Calculated properties

In5PtTb (space group P4/mmm) was studied in DFT (r2SCAN), where its shear modulus equals 29 GPa and its Young's modulus equals 78 GPa.
barium hydroxide bromide (Ba(OH)Br) (space group Pnma) was studied in hybrid DFT (HSE06), where its calculated band gap equals 5.75 eV.
Experiment gives ZnTa2O6 (Pbcn) a band gap of 4.36 eV. zinc tantalate (ZnTa2O6) (space group Imm2) was studied in hybrid DFT (HSE06), where its calculated least direct gap equals 4.54 eV.
Within r2SCAN+U, Tl4Ni7P6O24 (space group Cm) is found to have a shear modulus of 48 GPa and a Young's modulus of 125 GPa.
As measured, SrBr2 (P4/n) has a formation enthalpy of -2.4804 eV/atom (298 K) and a cohesive energy of 264.7 kcal/mol. strontium dibromide (SrBr2) (space group Pnma) was studied in the RPA on formation and cohesion (on r2SCAN's orbitals), where its formation energy by the RPA equals -2.44 eV per atom and its cohesive energy by the RPA equals 3.73 eV per atom.
Within DFT-PBEsol, Ti2NbSi (space group P42/n) is found to have a formation energy of -0.52 eV per atom.
Within r2SCAN+rVV10, Sn2InSb (space group I-42d) is found to have a volume of 35.2 Å³ per atom.
V2TiC3 (space group C2/m) was studied in DFT (r2SCAN), where its shear modulus equals 220 GPa and its Young's modulus equals 531 GPa.